Computed values

compound, theory, Bi-N bond distance to the departing ligand in the reactant complex [angstrom], cumulative Wiberg-Mayer bond order of the leaving ligand to the remaining fragment, relaxed force constant of the breaking bond [N/m], Bader fragment charge of the leaving ligand before dissociation [e], electronic dissociation energy to unrelaxed fragments [kJ/mol]
gas-phase reaction Bi(NEtMe)3 → Bi(NEtMe)2 + NEtMe, PBE0-D3(BJ), 2.137, 0.81, 207, -0.50, 212
the gas-phase reaction BiMe2(NH2) → BiMe2 + NH2, PBE0-D3(BJ), 2.149, 0.88, 208, -0.49, 252